Simulation summary

Formula, Space group, Method, Remark, Electron effective mass [electron masses]
Au2Al2S2TeSe, No. 1, vdW-DF-cx, -, 0.63
Sb2Te2O7, No. 12, BEEF-vdW, -, 1.15
Sr2SiN2F2, No. 164, DFT (PBEsol), -, 0.54
Mg2RuH6, No. 225, WC, -, 0.71
Zn4S3Te, I-42m, r²SCAN+D4, -, 0.19
CdZnSi2P4, No. 82, DFT (LDA), -, 0.45
InScB2N4, I-42m, r²SCAN+D3(BJ), -, 0.61
RaSnCl5F, No. 8, rev-vdW-DF2, -, 0.48
Hg3Ga3TeSe2I3, No. 157, rVV10, doubtful: the gap is so narrow that the bands may be inverted, 0.12
In2Ga3P5, R3m, DFT (r2SCAN), -, 0.16
GaAlInB2N5, Cm, rMGGAC, -, 0.38
Na3La3S3Te2Se, Cm, HISS, doubtful, 0.54
Cs2RbBr3, P-3m1, DFT (PBEsol), -, 0.36
Al3As2P, No. 156, DFT (LDA), -, 0.31
Mg3Se2Te, No. 119, SCAN, -, 0.22
Mg2Cd3SSe4, R3m, r²SCAN+D3(BJ), -, 0.15